First-principles data

A pair made of substitutional Ta on the Hf site and substitutional Sc on the Hf site in monoclinic hafnium oxide (spin-1/2 center with charge -1 and roughly C1 symmetry) was studied in DFT-HSE06, where its net spin on all the Hf atoms equals 0.07 electrons, its net spin on all the O atoms equals 0.25 electrons, its net spin on all the Sc atoms equals 0.00 electrons and its net spin on all the Ta atoms equals 0.68 electrons.

A pair made of interstitial O and substitutional Hf on the Zr site in baddeleyite (zirconia) (spin-1/2 center with charge +1 and roughly C1 symmetry) was studied in DD-PBE0 on HSE06 geometries (remark: this charge is never the stable one), where its net spin on all the Hf atoms equals 0.00 electrons, its net spin on all the O atoms equals 1.03 electrons and its net spin on all the Zr atoms equals -0.02 electrons.

Within r2SCAN on HSE06 geometries, a pair made of substitutional Sr on the Hf site and substitutional Sc on the Hf site in HfZrO₄ (HZO) [Pc] (ferroelectric orthorhombic phase with alternating (001) planes of Hf and Zr, q = 0, S = 1/2, near-C1 symmetry) (remark: a lower, rearranged state exists) is found to have a net spin on all the Hf atoms of -0.02 electrons, a net spin on all the O atoms of 1.00 electrons, a net spin on all the Sc atoms of 0.00 electrons, a net spin on all the Sr atoms of 0.02 electrons and a net spin on all the Zr atoms of -0.01 electrons.

Within DD-PBE0 on HSE06 geometries, a pair made of substitutional Y on the Hf site and substitutional Y on the Hf site in HfSiO₄ (hafnium silicate) [I4₁/amd] (charge state 0, spin S = 1, roughly C2h local symmetry) is found to have a net spin on all the Hf atoms of -0.01 electrons, a net spin on all the O atoms of 2.05 electrons, a net spin on all the Si atoms of -0.03 electrons and a net spin on all the Y atoms of -0.02 electrons.

Within PBEsol on HSE06 geometries, Hf on In's site next to Zn on In's site in bixbyite In2O3 [Ia-3] (charge +1, spin 1/2, on the In site with 6 O at a mean 2.19 Å and the In site with 6 O at a mean 2.19 Å, about C1 symmetry) (remark: a lower, rearranged state exists) is found to have a net spin on all the Hf atoms of 0.00 electrons, a net spin on all the In atoms of -0.01 electrons, a net spin on all the O atoms of 0.95 electrons and a net spin on all the Zn atoms of 0.06 electrons.

Within PBEsol on HSE06 geometries, a pair made of substitutional Y on the La site and substitutional Hf on the La site in A-lanthanum oxide (spin-1/2 center with charge 0 and roughly C1 symmetry) is found to have a net spin on all the Hf atoms of 0.00 electrons, a net spin on all the La atoms of 0.52 electrons, a net spin on all the O atoms of 0.42 electrons and a net spin on all the Y atoms of 0.06 electrons.

Within DD-PBE0 on HSE06 geometries, a pair made of antisite Si on the N sublattice and substitutional Hf on the Si site in β-silicon nitride (0 charge state, spin-1/2, at the N site with 3 Si neighbors at an average distance of 1.74 Å, near-C1 symmetry) is found to have a net spin on all the Hf atoms of 0.20 electrons, a net spin on all the N atoms of 0.24 electrons and a net spin on all the Si atoms of 0.56 electrons.